Simulation summary

We ran DD-PBE0 on HSE06 geometries on S on N's site next to a vacancy of N in wurtzite AlN (P63mc) (charge -1, spin 1/2, about C1 symmetry, nucleus: N with 4 Al at 1.86 to 1.97 Å, 1.97 Å from the atom with the most spin) and found that its ¹⁴N Fermi contact hyperfine constant is 30.2 MHz, its ¹⁴N dipolar HFCC A_dip (A∥ = A_iso + 2A_dip) is 2.44 MHz, its ¹⁴N nuclear quadrupole coupling constant is -0.26 MHz and its Voronoi spin population of the atom is 0.061 electrons.